## AlW8C3 (No. 89)
MS-PBEl results
formation energy: 0.45 eV per atom

## BaSrZr2O6 (I-42m)
MACE-MPA-0 (machine-learned potential) results
formation energy: -3.38 eV per atom

## CaLaCu2As2 (P-3m1)
r2SCAN+SOC results
formation energy: -1.01 eV per atom

## GeSbSe3 (R3m)
PET-OMAD-S (machine-learned potential) results
remark: doubtful: it includes the strain energy of another functional's geometry
formation energy: -0.19 eV per atom

## CsGaSe2 (C2)
r2SCAN+D3(BJ)-ATM results
remark: doubtful: it includes the strain energy of another functional's geometry
formation energy: -1.12 eV per atom

## FeLiCl4 (No. 82)
DFT-r2SCAN results
formation energy: -1.43 eV per atom

## MgS2O6 (No. 146)
SevenNet-0+D3(BJ) (machine-learned potential) results
formation energy: -1.66 eV per atom

## LiCuAl2O4 (R-3m), 2 + 2 superlattice
DFT (LDA) results
remark: doubtful: it includes the strain energy of another functional's geometry
formation energy: -2.60 eV per atom

## RuZr2HfN4 (No. 187)
DFT-r2SCAN results
formation energy: -1.08 eV per atom

## PbSi5 (No. 44)
DFT-HSE06 results
remark: doubtful: it includes the strain energy of another functional's geometry
formation energy: 0.19 eV per atom

## Mg4ZnS2Te3 (Imm2)
DFT-r2SCAN results
formation energy: -1.14 eV per atom

## AlGa3In3Sb7 (No. 160)
AM05 results
remark: doubtful: it includes the strain energy of another functional's geometry
formation energy: -0.09 eV per atom